DFT results

Task: estimate the DFT-r2SCAN result for a Ga atom (bonded to 4 O; 3.98 Å from the defect) at an O vacancy holding one H (charge +1; as H on metal; the missing O was bonded to 2 In and 1 Ga; nearest metals Ga at 1.9 Å, In at 2.1 Å, In at 2.7 Å, In at 3.5 Å and In at 3.6 Å) in glassy InGaZnO₄ (remark: such values missed their lab check; a learned potential made the glass).
Answer: ⁷¹Ga quadrupole coupling constant (C_Q) -11.7 MHz and quadrupole asymmetry parameter η 0.65